At the PBEsol ΔSCF on r2SCAN+rVV10 geometries level, a surface Ir atom (bonded to 9 Ir, and to Cl of the adsorbate; 1.2 Å below the adsorbate-free surface's top heavy atom; one of 2 alike) beside intact adsorbed WOCl4 on Ir(111) with a quarter monolayer of O adsorbed at fcc hollows in a (2×2) pattern (coverage 0.98 per nm²) (remark: its lab check passed, but had no case like this; partly dissociated, with a bond stretched by over 18%; at best metastable, as a reacted form is lower; a bond of the surface opens) shows a BE(Ir 4f7/2) relative to the Fermi edge with single-line experimental calibration of 60.55 eV and an Ir 4f7/2 core-level shift with respect to the substrate line of -0.26 eV.